Simulation summary

With DFT-PBEsol, we obtain for tetragonal Fe2NiSn (space group P4/mmm) a total magnetic moment per atom of 1.2 μ_B/atom.
With DFT-r2SCAN, we obtain for TiGeO4 (space group I-4) a cell volume per atom of 21 Å³ per atom.